AlB2-type ScB2 (P6/mmm) was studied in isotropic Eliashberg theory in r2SCAN, where its isotropic Migdal–Eliashberg critical temperature equals 0.1 K. Within isotropic Eliashberg theory in r2SCAN, Ti3ON (Imm2) (spin-orbit: if heavy) is found to have an isotropic Migdal–Eliashberg critical temperature of 6.1 K. In5Te6 (R-3m) (spin-orbit: if heavy) was studied in Eliashberg theory (on r2SCAN's linear response, with PBEsol's spin-orbit correction), where its isotropic Migdal–Eliashberg critical temperature equals 2.3 K, its anisotropic Eliashberg Tc (r2SCAN, with any spin-orbit correction) equals 2.4 K, its λ equals 0.82, its α²F-weighted log-average phonon energy from r2SCAN, including any correction for SOC equals 5.6 meV, its Sommerfeld constant from r2SCAN with any spin-orbit coupling correction included equals 13.58 mJ/(mol K²) and its r2SCAN London penetration depth λL in the clean limit, including any SOC correction equals 67 nm. orthorhombic strontium rhodium boride (SrRh2B2) (Fddd) (spin-orbit: if heavy) was studied in isotropic Eliashberg theory in r2SCAN, where its isotropic Migdal–Eliashberg critical temperature equals 0.0 K.